Computed values

compound; space group; method; remark; top zone-centre optical mode [cm^-1]
CaHPO4·2H2O; #9; r2SCAN+rVV10; without LO-TO splitting; 3601